Calculated properties

Task: estimate the HSE06 result for the (100) surface of alpha-tellurium dioxide (7.3 Å thick film).
Answer: average nearest-neighbor distance 1.856 Å, slab thickness d between the centres of the outermost atoms 6.607 Å and closest atom–atom distance 1.811 Å

Task: estimate the r2SCAN result for the (100) surface of Hf2In4Ga (space group P4/mbm) (10.0 Å film).
Answer: average nearest-neighbor distance 2.880 Å, slab thickness d between the centres of the outermost atoms 9.276 Å and closest atom–atom distance 2.781 Å